Calculated properties

| compound | symmetry | system | functional | result |
|---|---|---|---|---|
| SrGeF | R-3m | - | r²SCAN | harmonic mean of the directional hole effective masses 0.870 m₀ |
| CaMgZn2Al | I-4m2 | (100) surface, 6.3 Å film | SevenNet-l3i5 (machine-learned potential) | surface energy γ 0.70 J m⁻² |
| SnAg₃La₄ | I4/mmm, No. 139 | aluminum substituting for tin (AlSn), 1 of 4 replaced | r²SCAN | density of states within about 0.4 eV of the Fermi energy 0.968 states/eV per atom |
| calcium tungsten oxide | C2/c, No. 15 | - | WC | calculated maximum bandgap in the neighbourhood of the Fermi energy 4.121 eV; calculated energy separation between the highest filled and lowest empty states 4.121 eV |
| gamma′-Ni3Al | Pm-3m | Fe substituting for Al, 12.5% Fe | r²SCAN | density of states within about 0.4 eV of the Fermi energy 0.586 states/eV per atom; spin polarization near the Fermi level -52.12 %; total magnetic moment per cell 11.8 μ_B; largest local spin magnetic moment μ_spin 3.212 μ_B |
| V₂ZrCaO₈ | I4̄m2, No. 119 | hafnium substituting for vanadium (Hf_V) (site 1 of 2), 1 of 6 replaced | r²SCAN | a 7.042 Å; unit-cell parameter c 6.265 Å; average bond length at the dopant site (4 nearest neighbors) 1.921 Å; relative change in volume per atom 2.894 % |
| (112̄0)-oriented MoW₂SiC₄ surface | P3m1, No. 156 | 4.7 Å thick film | r²SCAN | surface energy γ 1.94 J m⁻² |
| Hf2TiRh3 | P4/mmm | (110) surface, 8.7 Å film | optB88-vdW | density of states within about 0.2 eV of the Fermi energy 0.761 states/eV per atom |